{"compound": "zinc-blende CdTe", "space_group": "F-43m", "system": "F on Te's site next to a vacancy of Cd, charge +1, Cs symmetry, atom: the defect's F, with 2 Cd as neighbours", "method": "r2SCAN meta-GGA", "remark": "the structure may be metastable in r2SCAN", "highest single-atom vibrational wavenumber with all other atoms frozen [cm⁻¹]": 350, "Einstein wavenumber along the intermediate principal axis (all other atoms fixed) [cm⁻¹]": 179, "single-atom vibrational frequency in the softest direction with all other atoms frozen [cm⁻¹]": 108}
{"compound": "saddle point for O migration into the Al/Ru-terminated (110) surface of RuAl", "system": "the most weakly bound atom of an adsorbed layer of 10.5 O atoms/nm² (8 per cell), with the others left on the surface, between its most stable site up to 2.15 Å deep and that 2.15 to 4.3 Å deep", "method": "rev-vdW-DF2", "magnitude of the largest host-atom displacement from all O in the simulation cell [Å]": 0.94, "energy cost of the host-lattice distortion caused by all O atoms in the cell together [eV]": 3.57}
{"compound": "amorphous SiO2 with 1.4 free OH groups per nm²", "system": "one impact of a neutral 50 eV Ar atom, incident at 75° from the normal, on a line that passes 1.09 Å from O 0.7 Å below the top and 0.87 Å from Si 1.7 Å below the top, slab at 0 K", "method": "r²SCAN molecular dynamics", "remark": "not checked against measurements; one trajectory, not a mean; a learned potential made the glass", "number of ruptured slab bonds left unhealed between the remaining atoms after relaxation": 1, "post-relaxation number of new bonds between the remaining slab atoms": 2}
{"compound": "sapphire (Al2O3)", "system": "(Si_Al + La_Al) complex, charge +1, atom: O with 1 Si at 1.81 Å and 3 Al at 1.89 to 2.07 Å, 1.8 Å from the defect", "method": "PBEsol ΔSCF on r²SCAN geometries", "remark": "such values missed their lab check", "ΔBE(O 1s) vs. defect-free bulk [eV]": 0.57}
{"compound": "anatase cell of 16 TiO2 units in which bismuth replaces 1 of the titanium atoms and fluorine replaces 1 of the oxygen atoms", "system": "lowest arrangement found, stress-free", "method": "HSE06 on r²SCAN+rVV10 geometries", "remark": "the same calculation in r2SCAN+rVV10 missed its lab check; the rutile cell can't hold a distortion that may lower it; these methods wrongly put other TiO2 phases below rutile", "energy difference ΔE relative to the rutile structure [meV per formula unit]": -96.3}
{"compound": "amorphous In-Ga-Zn oxide (In:Ga:Zn = 3:1:1)", "system": "O atom (bonded to 2 In and 1 Ga; 3.39 Å from the defect) at an O vacancy holding two H (charge 0; as two H on metals; the missing O was bonded to 4 In; nearest metals In at 2.1 Å, In at 2.2 Å, In at 2.4 Å, In at 2.6 Å and In at 3.8 Å)", "method": "HSE06 on r²SCAN geometries", "remark": "such values missed their lab check; a learned potential made the glass; the structure isn't a minimum in HSE06", "¹⁷O C_Q [MHz]": 5.54}
{"compound": "Mn substituting for Ru at the coincidence interface of RuAl(110) with Si-terminated 3C-SiC(111)", "system": "substituting for Ru 3.4 Å from the interface plane, one solute atom per 1.64 nm², matched at 13:20 surface cells, rotated by 16.1°, SiC strained by 0.8% and -1.3%", "method": "r2SCAN meta-GGA", "remark": "not checked against measurements; an idealized interface, with no sites tried inside the SiC", "ΔE_seg from a substitutional site in bulk RuAl (negative = attractive) [eV]": -0.05}
{"compound": "reaction TaCp(CO)3* → Ta(CO)3* + (Cp)* on N-terminated ε-TaN(10-11)", "method": "optB88-vdW//rev-vdW-DF2", "remark": "the same calculation in rev-vdW-DF2 missed its lab check", "ETS − EIS, with the adsorbed reactant as initial state [eV]": 0.23}
{"compound": "aqueous-phase F⁻ attack that cleaves the Si–N bond of the SiN_x model cluster Si(NH2)2(OH)-NHSiH3", "system": "4 further explicit waters, etchant at 1 mol/L, associative path", "method": "r²SCAN-D4/SMD//B3LYP-D4", "remark": "this method missed its lab check; in ωB97M-V/SMD it lies below a neighboring minimum, so is no barrier from that side", "ΔG‡ for Si-N cleavage with H transfer via TS3 measured from the separated reactants at 25 °C [kJ/mol]": 42.4}
{"compound": "amorphous SiO2 with one OH group to six Si (modelled as Si36O75H6)", "system": "reaction Si-OH + CH3OH → Si-OCH3 + H2O of one molecule with one Si-OH bond, at one 1.61 Å bond picked as typical, with the attacked Si bonded to 4 O, and the leaving O to 1 H and 1 Si at an angle of 122° to the bond", "method": "r²SCAN+rVV10", "remark": "this method missed its lab check on reaction energies; the glass is a bond-switching model", "energy of reaction (referenced to the free gas and pristine glass, with the byproduct desorbed to the gas phase, negative when favorable) [eV]": 0.07}
{"compound": "ferroelectric orthorhombic HfO2", "system": "(H_i + Sc_Hf) complex, charge -1, spin 1/2, about C1 symmetry, nucleus: O with 4 Hf at 2.11 to 2.27 Å, 2.7 Å from the atom with the most spin", "method": "r²SCAN on HSE06 geometries", "remark": "this charge is never the stable one; the electron may be partly the host's own; in a test radical the isotropic part was over 25% off the all-electron value", "isotropic ¹⁷O HFCC [MHz]": -27.3, "electron–nuclear dipolar coupling constant T for ¹⁷O (A∥ = A_iso + 2T) [MHz]": -8.26}
{"compound": "clean Ta(110) surface", "system": "Cl atom (bonded to Mo, and to 3 Ta of the surface; one of 4 alike) of intact adsorbed MoCl5, coverage 0.81 per nm²", "method": "RPBE ΔSCF on r²SCAN+rVV10 geometries", "remark": "not checked against measurements; at best metastable, as a reacted form is lower", "ΔBE(Cl 2p3/2) vs. Cl bonded to H in HCl(g) (adsorbate-free surface work function Φ added) [eV]": -2.73}
{"compound": "zinc selenide (ZnSe)", "system": "Bi_Zn", "method": "HSE06 hybrid DFT", "remark": "a further charge may be stable", "most positive thermodynamically stable charge state [e]": 1, "lowest stable charge state [e]": 0.00}
{"compound": "non-crystalline InGaZnO4 formed by cooling at 3 kelvin per picosecond", "system": "In atom (bonded to 6 O; 3.57 Å from the defect) at an O vacancy (charge +2; the missing O was bonded to 2 Ga and 2 Zn; nearest metals Ga at 2.1 Å, Zn at 2.2 Å, Zn at 2.3 Å, Ga at 2.4 Å and In at 3.4 Å)", "method": "r2SCAN meta-GGA", "remark": "such values missed their lab check, which had only other elements; a learned potential made the glass; the sign means little, as η is near 1", "¹¹⁵In NQCC (C_Q) [MHz]": 258, "EFG asymmetry parameter η": 0.92}
{"compound": "(CH3)2NNH2 adsorbed on Mo(110) precovered with 10.7 CO per nm²", "system": "1.12 nm² cell", "method": "rev-vdW-DF2", "shortest interfacial N–Mo bond, adsorbate N to surface Mo [Å]": 2.31, "longest C–N bond in the adsorbed species [Å]": 1.49, "intramolecular N–N bond length of the adsorbed species [Å]": 1.47}
{"compound": "tetragonal ZrO2:Ge,Ce (P42/nmc, 6.25% Ge and 6.25% Ce relative to all cations)", "system": "stress-free, one quasi-random Zr28Ge2Ce2O64 cell", "method": "HSE06 on r²SCAN+rVV10 geometries", "remark": "not checked against measurements", "E_HOMO − E_HOMO(polar Pca2_1 phase), anion-aligned [eV]": -0.10, "ΔE_CBM vs polar Pca21 phase (anion alignment) [eV]": 0.00}
{"compound": "Al_Se defect in a free-standing 1T-PtSe2 monolayer", "method": "HSE06 hybrid DFT", "remark": "such values missed their lab check", "(+/0) defect level above the top of the valence band [eV]": 0.30, "donor ionization energy (+/0) [eV]": 1.67, "defect level ε(+1/0) with respect to the vacuum level [eV]": -5.83, "acceptor ionization energy (0/-) [eV]": 0.95, "(0/-) defect level below the bottom of the conduction band [eV]": 1.03, "defect level ε(0/-1) with respect to the vacuum level [eV]": -5.18}
{"compound": "4H-SiC", "space_group": "P63mc", "system": "Be on Si's site next to Ti on Si's site, 4H polytype, charge 0, spin 1, on the hexagonal site of Si and the quasi-cubic site of Si, about Cs symmetry, nucleus: C with 4 Si at 1.89 to 1.90 Å, 3.01 Å from the atom with the most spin, mean of 2 alike", "method": "r²SCAN on HSE06 geometries", "remark": "in a test radical the isotropic part was over 25% off the all-electron value", "A_iso(¹³C) [MHz]": 7.17, "dipolar part of the ¹³C hyperfine interaction, (A∥ − A_iso)/2 [MHz]": 4.00}
{"compound": "tantalum nitride (Ta4N3)", "space_group": "No. 139", "system": "Os_N, vacancy-ordered rock-salt structure, the lowest of the inequivalent sites", "method": "optB86b-vdW on r²SCAN geometries", "remark": "not checked against measurements", "solution energy of Os relative to bulk Os and N2 [eV]": 8.68}
{"compound": "beta-N4Si3", "space_group": "No. 176", "system": "(Si_N + Mg_Si) complex, on the N site with 3 Si neighbours at a mean 1.74 Å, net spin 1 μB at charge -2 and 0 μB at charge -3", "method": "DD-r²SCAN", "remark": "the pair isn't bound at some charges; such values missed their lab check", "vertical emission energy for radiative electron capture at charge state -2 [eV]": 0.87, "vertical photoionization energy for electron emission from charge state -3 [eV]": 3.23, "vertical emission energy for radiative hole capture at charge state -3 [eV]": 3.72, "vertical valence-band-to-defect transition energy, initial charge -2 [eV]": 6.09}
{"compound": "monoclinic ZrO2", "space_group": "P21/c", "system": "Ga on Zr's site next to Hf on Zr's site, charge 0, spin 1/2, about C1 symmetry, nucleus: O with 1 Ga at 2.17 Å and 2 Zr at 2.28 to 2.29 Å, with the most spin", "method": "HSE06 hybrid DFT", "remark": "a lower, rearranged state exists", "p-orbital spin population in the atom's PAW sphere [electrons]": 0.703}
{"compound": "O vacancy carrying 2 added H near the interface of an Al2O3 layer on As-terminated GaAs(001)", "system": "1.8 Å into the amorphous Al2O3 from interface 1, the upper As-terminated (001) face of GaAs against Al2O3", "method": "HSE06 hybrid DFT", "remark": "one site in one model; the passivant doesn't stay bonded at the defect; its depth differs with its charge", "net spin magnetic moment in charge state +2 [Bohr magnetons]": 0.00}
{"compound": "abstraction reaction SiH2Cl2 + GeH3 → SiH2Cl + GeH3Cl in the gas phase", "method": "transition-state theory with Eckart tunneling on CCSD(T)//ωB97X-D3(BJ)", "remark": "this method's rates of abstraction were about tenfold off measurements; its basis overbinds saddles with such heavy atoms, so the barrier is probably too low", "log10 of the high-pressure-limit rate constant (cm³ molecule⁻¹ s⁻¹) at 100 °C": -28.1, "log10 of the high-pressure-limit rate constant (cm³ molecule⁻¹ s⁻¹) at 200 °C": -25.0, "log10 of the high-pressure-limit rate constant (cm³ molecule⁻¹ s⁻¹) at 300 °C": -22.9, "log10 of the high-pressure-limit rate constant (cm³ molecule⁻¹ s⁻¹) at 400 °C": -21.4}
{"compound": "the reactant complex of the gas-phase ligand exchange WOF4 + SiCl(CH3)3 → WOClF3 + SiF(CH3)3", "system": "singlet", "method": "ωB97X-D3(BJ)", "Si-F internuclear distance for the bond formed in going from reactants to products [Å]": 3.34, "MBO(Si–F) for the bond formed during the reaction": 0.00}
{"compound": "hydroxyl-covered β-Ga2O3(010) slab with 5.8 terminal and 5.8 bridging OH per nm² of surface", "system": "surface Ga atom (bonded to 4 O, and to F of the adsorbate; 1.9 Å below the adsorbate-free surface's top heavy atom) beside reacted HF (split into F (on Ga) and H2O (with OH from the slab, with no bond to the surface)), coverage 0.73 per nm²", "method": "r²SCAN+rVV10", "remark": "other products may be lower", "smallest bond length d(Ga–O) [Å]": 1.86, "d_max(Ga–O) [Å]": 2.09, "d(Ga–F_ads) [Å]": 1.83}
{"compound": "an extra W atom in amorphous SiO2", "system": "charge +1, mean over cells", "method": "r2SCAN meta-GGA", "remark": "a learned potential made the glass; an electronic state is unsure", "atoms-in-molecules charge of W at the migration TS [e]": 1.02, "net spin moment at the migration saddle point [Bohr magnetons]": 4, "minimum W–neighbour separation at the saddle point of the migration path [Å]": 2.10, "saddle-point strain energy of the amorphous network during migration [eV]": 2.74}
{"compound": "Ge(100)-(2×1), with one H on each dimer atom", "system": "etch step (*Ge)2(*GeH)Ge(CH3) + H2O(g) → (*Ge)2Ge(CH3)(OH) + *GeH2 (H2O breaking the Ge-Ge dimer bond), 1.28 nm² cell", "method": "HSE06-D3(BJ)//r²SCAN+rVV10", "remark": "not checked against measurements", "energy of adsorption before reaction (negative = favourable) [eV]": -0.19, "product energy relative to the separated reactants [eV]": 0.17}
{"compound": "clean (110) surface of InP", "system": "reaction Si2H6(g) → SiH3* + SiH3* (dissociative adsorption; SiH3 goes to the In atom and SiH3 to the P atom) at two top atoms that face each other across a trough (bare In and bare P), 1.47 nm² cell", "method": "r²SCAN+rVV10", "remark": "this method missed its lab check on barriers", "Ea (from the adsorbed state) [eV]": 0.87, "transition-state energy relative to the separated reactants [eV]": 0.23, "reverse activation energy [eV]": 0.87, "overall energy barrier (largest rise from any state to a subsequent one) [eV]": 0.87}
{"compound": "(10-10) face of AlN whose topmost Al atoms each carry one OH and whose topmost N atoms each carry one H", "system": "band of the Al-O stretch of O bonded to Al and Hf (mixed with the Hf-O stretch of O bonded to Al and Hf; one mode per cell) at the reacting site after the step O-H* + HfCl4 → O-HfCl3* + HCl, 0.9 nm² cell", "method": "r²SCAN+rVV10", "remark": "the product may have lower forms", "vibrational frequency in the harmonic approximation [cm⁻¹]": 931, "harmonic wavenumber after deuteration (H → D) [cm⁻¹]": 935}
{"compound": "gallium nitride (GaN)", "system": "(H_i + In_Ga) complex, net spin 1 μB at charge 0 and 0 μB at charge -1, in a metastable form at charge 0", "method": "HISS", "remark": "one charge is never the lowest (negative U); the pair isn't bound at some charges; such values missed their lab check", "vertical emission energy for radiative electron capture at charge state 0 [eV]": 0.64, "vertical photoionization energy for electron emission from charge state -1 [eV]": 2.68, "vertical emission energy for radiative hole capture at charge state -1 [eV]": 1.38, "vertical valence-band-to-defect transition energy, initial charge 0 [eV]": 3.42}
{"compound": "Mn replacing Si at the Ti-terminated TiN(111)/C54 TiSi2(001) coincidence interface", "system": "one solute atom per 1.38 nm², matched at 7:19 surface cells, rotated by 4.2°, TiN strained by -3.1% and -3.6%, with a the shortest axis and c the longest", "method": "DFT (PBEsol)", "remark": "the same calculation in r2SCAN missed its lab check; an idealized interface, with no sites tried inside the TiN; may depend strongly on the coverage; the host has moments that may be an artifact; the interface was relaxed in a higher electronic state; the conductor would break within itself first", "Rice-Wang change in work of separation per solute atom, solute on the TiSi2 fracture surface (negative if embrittling) [eV]": 0.18}
{"compound": "Co_Ni substitutional defect at the Σ5 (310)[001] symmetric tilt GB in NiSi2 (fluorite)", "system": "substituting for Ni 0.9 Å from the boundary plane, one solute atom per 0.92 nm²", "method": "r2SCAN meta-GGA", "remark": "not checked against measurements", "ΔE_seg from a substitutional site in bulk NiSi2 (negative = attractive) [eV]": 0.39}